{"compound": "orthorhombic LaRhIn2", "space_group": "No. 63", "method": "GGA-PBEsol", "E_f [eV/atom]": -0.67}
{"compound": "hexagonal Hf4GaPC2", "space_group": "No. 187", "method": "r²SCAN", "E_f [eV/atom]": -1.06}
{"compound": "orthorhombic Ti2NbRuAl4", "space_group": "No. 47", "method": "SevenNet-0 (machine-learned potential)", "remark": "doubtful: it relaxed to a cell whose proportions differ from the given one's by over 8%", "E_f [eV/atom]": -0.53}
{"compound": "MoNb2AlC2", "space_group": "P3m1", "method": "PET-OMat-S (machine-learned potential)", "E_f [eV/atom]": -0.38}